According to hybrid DFT (HSE06), ordered ZnSe$_{0.75}$S$_{0.25}$ (R3m, #160) has a κ$_{L}$ along a at 300 K (HSE06, BTE) of 15.49 W/m·K, a HSE06-BTE κ$_{l}$ ∥ b at 300 K of 15.49 W/m·K, a c-axis lattice thermal conductivity at 300 K from the Boltzmann transport equation with HSE06 of 13.64 W/m·K, a phonon mean free path at 50% cumulative lattice thermal conductivity at 300 K (BTE, HSE06) of 187.9 nm, an average isotopically pure lattice thermal conductivity at 300 K (BTE, HSE06) of 15.51 W/m·K and a four-phonon scattering fraction for heat-carrying phonons at 300 K (BTE, HSE06) of 13.0 %.
In experiments on NbBiO4 (phase not stated), the density is 7.297 g/cm³ (from XRD lattice parameters). According to DFT (r2SCAN), β-NbBiO$_{4}$ has a crystallographic density D$_{x}$ of 7.36 g/cc, an energy relative to competing phases of 8 meV per atom and an E$_{coh}$ per atom of 5.64 eV/atom.
According to hybrid DFT (HSE06), ordered Hg$_{0.8}$Cd$_{0.2}$Se (I$\bar{4}$m2, #119) (remark: without spin-orbit coupling) has a calculated energy band gap of 0.1 eV.
According to DFT (r2SCAN), the (110) facet of cuspidine-type Ga$_{2}$Gd$_{4}$O$_{9}$ has an E$_{surf}$ of 1.1 J m-2.
According to DFT (r2SCAN), Ag2BeSnS4 (I-4) has a bulk modulus K of 66 GPa.
According to hybrid DFT (HSE06), ordered Sr$_{0.2}$Ca$_{0.8}$O (C2/m, #12) has a calculated energy band gap of 5.2 eV.
According to phonons alone in PBEsol, with the spins held in order, at 300 K, FeMn$_{2}$Ge$_{3}$ (Cmmm, #65) has an electronic mean free path ℓ (300 K, phonon scattering only) of 12.3 nm and a ρ$_{ph}$(300 K) of 12.25 μΩ-cm.
At the DFT (r2SCAN) level, the (110) facet of Cu$_{2}$PbO$_{2}$ (C2/c, #15) shows an E$_{surf}$ of 0.5 J m-2.
According to DFT (r2SCAN), NbSi (Cmcm) (partner: sapphire(0001)) has a W$_{adh}$ with a sapphire (0001) substrate from r²SCAN of 0.60 J m-2.
At the DFT (r2SCAN) level, the (010) facet of W$_{2}$SiB$_{2}$ (Cmmm, #65) shows an E$_{surf}$ of 1.2 J m-2.
According to DFT (r2SCAN), HfSc$_{2}$O$_{5}$ (Cmc2$_{1}$, #36) has a crystallographic density D$_{x}$ of 5.41 g/cc, an energy relative to competing phases of 18 meV per atom and an E$_{coh}$ per atom of 7.40 eV/atom.
At the r²SCAN+rVV10 level, ordered Cd$_{0.5}$Zn$_{0.5}$GeP$_{2}$ (I$\bar{4}$, #82) shows a r2SCAN-BTE phonon thermal conductivity at 300 K, maximised over all directions of 20.34 W/m·K and a r²SCAN+vdW ratio κ$_{ph}$(50 nm grains)/κ$_{ph}$(bulk) at 300 K of 23.6 %.